Calculated properties

scalar-relativistic LDA run on pair of neutral Al and Os atoms in vacuum, energies in the center-of-mass system, classical scattering by the repulsive branch of the lowest state identified (remark: not checked against measurements) finished: σMT(E = 100 eV) = 3.78 Å², σMT(E = 300 eV) = 2.34 Å², σMT(E = 1000 eV) = 1.22 Å², σMT(E = 3000 eV) = 0.621 Å²
RPBE run on the Σ13 (431)[-111] symmetric tilt grain boundary in fcc Au (remark: the same calculation in r2SCAN missed its lab check; may depend on the cell's size) finished: grain-boundary energy, γGB = 0.343 J m-2
ωB97X-D3(BJ) run on gaseous Rh(CH2CHCHCH2)(CH3) finished: dipole moment = 1.62 D
transition-state theory on HSE06-D3(BJ)//r²SCAN+rVV10 run on amorphous Si3N4 with 4.3 NH2 and 4.3 NH per nm², H2 adsorbed on a full inhibitor layer of HCOOH (bound by HCOOH + NH2* → CHO2* + NH3; 4.3 per nm²), 1.16 nm² cell, gas at 10 Pa (remark: r2SCAN+rVV10 missed its lab check on layers' densities and losses; one patch of a glass that a learned potential made; the slab has a lower form) finished: common logarithm of the fraction of sites occupied by the intact molecule at equilibrium at 250 °C, disregarding reactions = -7.6
transition-state theory on rev-vdW-DF2//r²SCAN+rVV10 run on otherwise H-covered Ge(001)-2×1, reaction PH3(g) → PH2* + H* (dissociative adsorption; PH2 goes to the Ge atom and H to the Sn atom) at the two atoms of one dimer (bare Ge and bare Sn), 2.56 nm² cell (remark: r2SCAN+rVV10 missed its lab check on barriers) finished: log10 r (r in s⁻¹ per free site), from the gas phase at 1 Torr and 300 °C = 0.4, log10 r (r in s⁻¹ per free site), from the gas phase at 1 Torr and 400 °C = 0.7, log10 r (r in s⁻¹ per free site), from the gas phase at 1 Torr and 500 °C = 0.9, log10 of the rate constant in s⁻¹ from the adsorbed state at 300 °C = 4.0, log10 of the rate constant in s⁻¹ from the adsorbed state at 400 °C = 5.2, log10 of the rate constant in s⁻¹ from the adsorbed state at 500 °C = 6.1
r²SCAN+rVV10//rev-vdW-DF2 run on reaction Rh(CH2CHCHCH2)(Cp)* → Rh(Cp)* + CH2CHCHCH2* on Rh(211) (remark: this method puts whole depositions too far uphill; the slab's lower magnetic state isn't used) finished: surface reaction energy ΔE, each adsorbate in its own cell = -1.50 eV
ωB97M-V//ωB97X-D3(BJ) run on gas-phase dissociation PhSH⁺ → C6H5S⁺ (SMILES [S]c1ccccc1) + H, parent molecule: benzenethiol (remark: not checked against measurements; a ground state's spin is unsure) finished: ΔE_diss(0 K) = 3.60 eV
DFT (LDA) run on h-BN-like layered hexagonal GaN (layers held flat), coherent with the wurtzite (0001) plane under -1% biaxial strain (remark: not checked against measurements) finished: unit-cell parameter a = 3.121 Å, c-axis length = 5.116 Å
r²SCAN+rVV10 run on mono-F-terminated Si(111), one F per top-layer Si, etch step (*Si)3SiF + HF(g) → (*Si)2SiF2 + *SiH (HF breaking the Si-Si back bond), surface area of 1.15 nm² per cell (remark: this method missed its lab check on barriers) finished: intrinsic barrier from the adsorbed state = 1.57 eV, transition-state energy vs. reactants at infinite separation = 1.40 eV, reverse activation energy = 1.98 eV, overall barrier (largest rise from any state to a later one) = 1.57 eV
LAK on r²SCAN geometries run on low-density amorphous InGaZnO4 (5.53 g/cm³), hydroxyl's O at interstitial H (charge +1) (remark: such values missed their lab check; a learned potential made the glass; some sites aren't minima in HSE06; some sites include a lasting rearrangement of the glass) finished: ¹⁷O NMR quadrupolar coupling magnitude abs(C_Q), averaged over 32 sites = 6.08 MHz, lower end of the range of ¹⁷O C_Q magnitudes across 32 sites = 3.49 MHz, max abs(C_Q) of ¹⁷O over 32 sites = 7.70 MHz, site-to-site variation in the absolute ¹⁷O quadrupole coupling constant C_Q (1σ, 32 sites) = 0.94 MHz, absolute value of C_Q(¹⁷O), averaged over the 5 sites with 1 Ga + 2 Zn coordination = 6.31 MHz, size of the quadrupole coupling C_Q of ¹⁷O (mean over the 4 sites where it's bonded to 2 In) = 6.23 MHz
harmonic transition-state theory on rev-vdW-DF2 run on scission of surface-bound Al(CH3)2ClF into surface-bound Al(CH3)ClF and CH3 on the Al/Rh termination of RhAl(110) (remark: this method missed its lab check on barriers; an earlier saddle may be higher) finished: log10(k1/s⁻¹), forward step, T = 200 °C = 9.3, log10(k1/s⁻¹), forward step, T = 300 °C = 9.7, log10(k1/s⁻¹), forward step, T = 400 °C = 9.9, log10 of the reverse rate constant in s⁻¹ at 300 °C, per site at unit coverages = 6.3
rev-vdW-DF2//r²SCAN+rVV10 run on a-SiO2 slab with 4.1 surface OH per nm², reaction O-H* + Ti(NMe2)4 → O-Ti(NMe2)3* + HNMe2 (Ti(NMe2)4 = tetrakis(dimethylamido)titanium) at a full inhibitor layer of acetic acid (bound by AcOH + OH* → C2H3O2* + H2O; 3.4 per nm²), less one molecule per cell,, A = 1.45 nm² per cell (remark: not checked against measurements; one patch of a glass that a learned potential made; the slab has a lower form) finished: energy change of reaction from isolated reactants to adsorbed products = -1.46 eV
DFT (LDA) run on rutile TiO2 with 2 O replaced by N, plus 1 O vacancy, per 8 formula units, lowest-energy config. found, stress = 0, s.g. Imm2, ideal-rutile axes a ≤ b (remark: not checked against measurements; undoped rutile TiO2 comes out much too soft; includes local shifts around the defects) finished: mean polar displacement Δ_Ti along a = 0.020 Å, site-averaged Ti polar displacement δb = 0.020 Å, c component of the average Ti polar displacement = 0.000 Å, ionic polarization calculated from formal charges = 7.2 μC/cm2
DFT-r2SCAN run on amorphous In-Ga-Zn-O (In:Ga:Zn = 1:1:4), O atom (bonded to 1 In and 3 Zn; 3.27 Å from the defect) at an O vacancy (charge 0; the missing O was bonded to 4 Zn; nearest metals Zn at 1.5 Å, Zn at 1.8 Å, Zn at 1.9 Å, Zn at 3.2 Å and Zn at 3.3 Å) (remark: not checked against measurements; a learned potential made the glass; with the core hole its sign may differ) finished: initial-state O 1s core-level binding energy shift relative to the O average in the defect-free film = -0.27 eV, initial-state oxygen 1s core-electron binding energy minus that of the same atom without the defect = -0.15 eV
r²SCAN ΔSCF on HSE06 geometries run on SiO2 on 4H-SiC(11-20), C atom (bonded to 1 H at 1.10 Å and 3 Si at 1.83 to 1.86 Å; 0.8 Å into the 4H-SiC from the interface) in a stack (remark: atoms' shifts narrowly missed their lab check; one small model of the interface) finished: C 1s chemical shift from the average binding energy in the bulk-like region of the 4H-SiC = 0.03 eV
TASK on r²SCAN geometries run on Ga-substituted 4H-SiC (P63mc, dopant concentration 7.6×10²⁰ cm⁻³, 1.56% of Si positions), neutral impurity under periodic boundary conditions, hexagonal-layer site surrounded by 4 C, site-symmetry group 3m, cell held at the undoped r2SCAN lattice, without spin-orbit coupling (remark: not checked against measurements; another form is close in energy, and other methods may prefer it) finished: energy shift upon doping of the lowest component of the split valence band maximum = -0.329 eV, spectral weight w of the lowest-lying state split from the VB edge = 13 %, change in energy with doping of the next-to-lowest level arising from valence band edge splitting = 0.100 eV, spectral weight of the second-lowest VBM-derived level = 85 %
ωB97X-D3(BJ) run on intermediate of the gas-phase reaction HfCl4 + SiH3OSiOSiH3 → Hf(SiCl(OSiH3)2)Cl3, singlet, with both the old and the new bonds; second reactant: a molecular model of a twofold Si, which is a silylene; surface modeled: silica finished: Hf–Cl separation for the bond that undergoes scission in the reaction = 2.66 Å, Hf-Cl Mayer bond order (bond broken by the reaction) = 0.44, hafnium–silicon distance for the bond that the reaction forms = 2.93 Å, Mayer bond order (MBO) of the Hf–Si bond created during the reaction = 0.06, silicon–chlorine distance for the bond that the reaction forms = 2.30 Å, Mayer bond order (MBO) of the Si–Cl bond created during the reaction = 0.76
RPBE//rev-vdW-DF2 run on HCOOH* + Cl* → HCOO* + HCl* on Mo(110) finished: ETS − EIS, with the reactants adsorbed separately as the initial state = 1.37 eV
PBEsol on rescaled r²SCAN geometries run on zirconium nitride (ZrN) in Fm-3m, cubic, freestanding (111) thin film (t = 0.66 nm), 5-layer slab, Zr-terminated on both sides (remark: this method missed its lab check on elements' work functions) finished: workfunction ϕ = 4.34 eV
DFT-r2SCAN run on amorphous In2O3 (a-In2O3), O atom (neighbours In at 2.06 Å (which has 6 O), In at 2.07 Å (5 O), In at 2.23 Å (6 O)), non-defective cell, melt-quench realization 4 (remark: not checked against measurements; a learned potential made the glass) finished: initial-state O 1s core-level binding energy shift relative to the O average in the defect-free film = -0.26 eV
HSE06+rVV10 on r²SCAN+rVV10 geometries run on single-atom Cr on a suspended graphene sheet with a 4N-substituted divacancy rim (remark: the same calculation in r2SCAN+rVV10 missed its lab check) finished: binding energy at the global-minimum site with respect to the free atom, positive if bound = 6.92 eV, most favorable site energy, adatom on the perfect sheet as reference = -6.67 eV
DD-PBE0 + transition-state theory with r²SCAN prefactors run on V_O in a-In-Ga-O (In:Ga = 1:1), independent structural model 3 with 180 atoms (remark: a learned potential made the glass; not checked against measurements; the highest saddle's energy is only estimated; corrected for the glass's own relaxation) finished: log10(D [cm²/s]) (q = +2, T = 100 °C) = -24.2, log10(D [cm²/s]) (q = +2, T = 200 °C) = -19.6, log10(D [cm²/s]) (q = +2, T = 300 °C) = -16.5, log10(D [cm²/s]) (q = +2, T = 400 °C) = -14.4
r²SCAN + T-matrix and Boltzmann transport run on alpha-alumina in R-3c, rhombohedral, interstitial P, +3 charge state, 1 × 10²⁰ defects per cm³, excluding phonon scattering by free carriers (remark: this method missed its lab check on dopants that give free carriers; the defect's scattering is probably a little low) finished: mean phonon-defect scattering rate at 2 THz (force-constant perturbation only) = 1.5 ns⁻¹, mean phonon-defect scattering rate at 3 THz (force-constant perturbation only) = 8.8 ns⁻¹, mean phonon-defect scattering rate at 4 THz (force-constant perturbation only) = 37 ns⁻¹, mean phonon-defect scattering rate at 6 THz (force-constant perturbation only) = 330 ns⁻¹, mean phonon-defect scattering rate at 8 THz (force-constant perturbation only) = 310 ns⁻¹, mean phonon-defect scattering rate at 12 THz (force-constant perturbation only) = 280 ns⁻¹
r²SCAN ΔSCF on r²SCAN+rVV10 geometries run on bare Co(0001) slab, surface Co atom (bonded to H and 9 Co, and to Si of the adsorbate; 0.1 Å above the adsorbate-free surface's top heavy atom; one of 3 alike) beside reacted SiH4 (split into SiH3 (on Co) and H (on Co)), 1.19 nm⁻² coverage (remark: its lab check passed, but had no case like this; its calibration, in a metal, may not carry over; other products may be lower; about the mean of a spin-split line) finished: Co 2p3/2 BE (vs. EF, one-point calibration to experiment) = 778.46 eV